Computed values

According to rev-vdW-DF2//r²SCAN+rVV10, the etch step *RuO3 + *O → RuO4(g) (the Ru is an adatom, and takes O from the terrace) on Ru(0001) with 8.9 O per nm² on its terrace (1.01 nm² cell) (remark: not checked against measurements) has a reaction energy to the separated products of 3.82 eV, a reaction energy to the adsorbed products, before desorption of 1.07 eV, a desorption energy of the volatile product of 2.75 eV, an energy of reaction forming the adsorbed product, lowest-energy structure found of 0.68 eV and a ΔE_des of the volatile product from its most stable adsorbed configuration located of 3.14 eV.
At the r²SCAN+rVV10//rev-vdW-DF2 level, MoOCl4* + B* -> MoOCl3* + BCl* on Mo (321) (remark: this method puts whole depositions too far uphill) shows a reaction energy E_rxn, non-interacting separate adsorbates of -0.90 eV.